First-principles data

When monoclinic CaZr5C3 (P2/c, no. 13) is calculated with r²SCAN (remark: the magnetic order is undecided), the net spin moment is 0.04 μ_B/atom.